DFT results

Ti2ZnN (space group P63/mmc), Cr-on-Zn substitution, 1 in 8 by DFT-r2SCAN => average DOS within approximately ±0.4 eV of the Fermi level 0.530 states/eV per atom, electron spin polarization in an energy window around E_F 4.66 %, total spin magnetic moment of the cell 3.116 μ_B, maximum atom-resolved spin moment 3.517 μ_B
Ca2Pt3Sn (space group R-3m), Fe-on-Pt substitution, 1 in 12 by DFT (LDA) => average DOS within approximately ±0.4 eV of the Fermi level 0.535 states/eV per atom, electron spin polarization in an energy window around E_F -15.16 %, total spin magnetic moment of the cell 2.086 μ_B, maximum atom-resolved spin moment 2.208 μ_B
ordered In0.125Ga0.875P0.25As0.75 (space group Cmm2) by DFT-r2SCAN => lattice parameter along the a axis 8.011 Å, unit-cell parameter b 8.012 Å, unit cell dimension c 11.34 Å
ordered In0.8Ga0.2P0.4As0.6 (space group P1), neutral vacant P site (next to 1 Ga and 3 In), 30-atom cell by DFT-HSE06 (remark: doubtful) => total spin magnetic moment of the cell 0.000 μ_B, maximum atom-resolved spin moment 0.000 μ_B
pyroxene NaMnGe2O6 by DFT-r2SCAN => calculated width of the largest electronic gap close to E_F 0.849 eV, calculated gap between the highest occupied and lowest unoccupied levels 0.849 eV
Mg4Zr4Pd3Pt5 (space group Cm) by r²SCAN+SOC (remark: doubtful: it includes the strain energy of another functional's geometry) => ΔH_f -0.90 eV per atom
YHf2Rh3 (space group P4/mmm), neutral vacant Rh site (13-fold site), 24-atom cell, from the pure elements by DFT-r2SCAN => ΔE_f 2.48 eV
LiVF4 (space group Cmmm) by DFT-r2SCAN => maximum atom-resolved spin moment 1.874 μ_B
TiMo2Al (space group F-43m), Ga substituting for Al, 1 in 16 by DFT-PBEsol => substitution energy E_sub 0.01 eV
SrPd2InSi (space group P4/nmm) by PET-OMat-S (machine-learned potential) => ΔH_f -0.72 eV per atom
Ti6PtIn (space group Pm-3), neutral C interstitial, 32-atom cell, from the pure elements by SevenNet-l3i5 (machine-learned potential) (remark: doubtful) => ΔE_f 0.39 eV
CuInSn2 (space group P4/mmm), (110) surface, 4.5 Å film by DFT-HSE06 (remark: doubtful) => average DOS within approximately ±0.2 eV of the Fermi level 0.481 states/eV per atom